| Formula | Symmetry | Case | Method | Remark | Result |
|---|---|---|---|---|---|
| C5GeSi4 | P3m1 | neutral antisite Ge on the Si sublattice (Ge_Si) (site 4 of 4), supercell size: 40 atoms | DFT (PBE) | - | computed width of the largest electronic gap close to EF 1.677 eV; computed E_gap (HOMO-LUMO) 1.677 eV |
| gamma-lithium aluminium oxide | - | substitutional Mg impurity at the Li site (Mg_Li), 1 of 8 replaced | DFT (PBEsol) | - | cell length a 5.228 Å; c lattice constant 6.316 Å; mean distance between the dopant and its 4 nearest neighbours 2.009 Å; volume change per atom 2.955 % |
| Ga2SSe | - | freestanding sheet | HSE06 hybrid DFT | doubtful | ionisation energy 6.47 eV |
| C2N5Ti7 | C2/m | - | RPBE | - | density of electronic states g(E) within roughly 0.4 eV on either side of the Fermi level 0.367 states/eV per atom |
| GeMgN4SiZn | P1 | - | PET-OMat-S (machine-learned potential) | - | shear modulus (VRH average) 99.50 GPa; E_VRH 248.8 GPa; maximum phonon frequency at Γ (simulation cell) 871.3 cm-1; formation energy referenced to the P21 phases of Zn2GeSiN4 and Mg2GeSiN4 -3.282 meV per atom; Poisson's ratio νH in the Hill approximation 0.250; polycrystalline longitudinal elastic wave velocity vl 8.119 km s⁻¹ |
| (11-20) CdMgO3Zn surface | P3m1 | slab thickness = 6.2 Å | DFT (PBEsol) | - | surface energy 1.44 J m⁻² |
| (10-10) diiron silicide surface | P-3m1 | slab thickness = 13.6 Å | CHGNet 0.3.0 (machine-learned potential) | - | surface energy 1.29 J m⁻² |
| Al2Ni3Ti | P-3m1 | - | DFT (PBEsol) | - | density of electronic states g(E) within roughly 0.2 eV on either side of the Fermi level 0.389 states/eV per atom |